[PBEsol] VCuK2Se4 (Fddd, no. 70), (100) surface plane, slab thickness = 4.2 Å: net spin moment = 0.2 μB/atom
[HSE06] L12 Mn3Sb, (111) surface plane, slab thickness = 8.7 Å: net spin moment = 3.0 μB/atom
[HSE06] Pd2Pt3Fe5 (P4/mmm, no. 123): net spin moment = 1.8 μB/atom
[AM05] MgCu2Zn3O6 (P31m): net spin moment = 0.2 μB/atom
[r2SCAN] TaTi3Cu6Ga2 (Cm): net spin moment = 0.4 μB/atom
[HSE03] CsCl-type CoSc: net spin moment = 0.0 μB/atom
[LDA] Co3AgCu3 (R3m): net spin moment = 0.7 μB/atom
[r2SCAN] ZnPt5Mn2, slab model of the (100) surface, ~8 Å slab cut parallel to the {110} planes of the cubic parent structure: net spin moment = 1.2 μB/atom
[PBEsol] Co2ZrP2 (Fmmm, no. 69) (remark: doubtful: it relaxed to a cell whose proportions differ from the given one's by over 8%): net spin moment = 0.2 μB/atom
[HSE06+D3(BJ)] V4SeS7 (P3m1, no. 156): net spin moment = 0.3 μB/atom
[rMS-RPBEl] Co2SrPAs (I4mm, no. 107): net spin moment = 0.1 μB/atom
[mBEEF] WMn2Ga (Fm-3m), (110) surface, 4.1 Å film: net spin moment = 1.2 μB/atom
[LDA] Fe2BaSi2 (I4/mmm, no. 139), (101) surface plane, slab thickness = 3.8 Å: net spin moment = 0.7 μB/atom
[LDA] α-Sr2CrO4 (I4/mmm): net spin moment = 0.3 μB/atom
[HSE06] Ni3Nb, slab model of the (0001) surface, about 13 Å thick, with vanadium in place of the outermost niobium: net spin moment = 0.1 μB/atom
[LDA] MgTm (Pm-3m): net spin moment = 0.6 μB/atom
[PBEsol] AlNiRu (Cmcm, no. 63), (001) surface plane, slab thickness = 3.8 Å: net spin moment = 0.3 μB/atom
[r2SCAN] NiCoIr2, slab model of the (100) surface, with a thickness of about 7 Å: net spin moment = 0.8 μB/atom
[r2SCAN] V4AgTe8 (F-43m), (001) surface, 10.9 Å film: net spin moment = 0.5 μB/atom
[GAM] CuNi5 (P-6m2, no. 187), (11-20) surface plane, slab thickness = 7.4 Å: net spin moment = 0.5 μB/atom
[r2SCAN] NiCu4, (110) film, about 8 Å thick ({210} on the underlying cubic axes), with Co for the outermost Cu: net spin moment = 0.5 μB/atom
[PBEsol] Ni5V, slab model of the (110) surface, ~9 Å slab cut parallel to {311} of the cubic parent structure, with Co occupying the outermost Ni sites (remark: doubtful): net spin moment = 0.3 μB/atom
[r2SCAN] PtPdNi2 (R-3m), (11-20) surface, 8.0 Å film: net spin moment = 0.7 μB/atom
[PBEsol] FeTlBr3 (Pnma, no. 62), (001) surface plane, slab thickness = 22.6 Å: net spin moment = 0.8 μB/atom